First-principles data

Formula  Symmetry  Case  Functional  Remark  net spin magnetic moment per cell [μ_B]  Largest atomic spin magnetic moment [μ_B]
CaPd3S4  Pm-3n  neutral Ca vacancy, 32-atom cell  DFT (PBEsol)  doubtful: the moment doesn't fit the electron count, so bands are partly filled on this k-mesh  1.333  0.070
cubic Rb2CaCdF6  Fm-3m  substitutional indium impurity at the cadmium site (In_Cd), 1 in every 4 substituted  DFT (LDA)  doubtful  0.000  0.000